Calculated properties

* 2H-SiC (P63mc), (10-10) surface, 13.3 Å film, hydrogen-capped: LDA (remark: doubtful: it includes the strain energy of another functional's geometry) surface energy referenced to the bulk and molecular H2 -0.113 J m-2
* Li3Ag (No. 225), (110) facet, 11.3 Å film: PBEsol mean distance to the closest neighbouring atom 2.703 Å, extent of the slab's atomic coordinates along the surface normal 9.322 Å, minimum interatomic distance 2.618 Å
* Hf3TiMo2N6 (No. 189): PBE (remark: doubtful: it includes the strain energy of another functional's geometry) formation enthalpy -1.24 eV atom⁻¹
* Na3SbSe2S2 (No. 42): AM05 hole eff. mass (directional harmonic avg.) 0.838 m_e
* zinc-blende HgTe, (110) facet, 11.8 Å film: PBE mean distance to the closest neighbouring atom 2.830 Å, extent of the slab's atomic coordinates along the surface normal 9.807 Å, minimum interatomic distance 2.806 Å
* HfZr3Se8 (No. 164), 2D form, 2 layers: PBE+D3(BJ) electron affinity (EA) 5.20 eV
* CdO (No. 225), neutral interstitial O, 32-atom cell, Cd-rich: LDA (remark: doubtful) formation energy 3.62 eV
* fluorite-type LaH2, (111) facet, 9.7 Å film: r2SCAN+D4 D(E) averaged from about 0.2 eV below to about 0.2 eV above E_F 0.203 states/eV per atom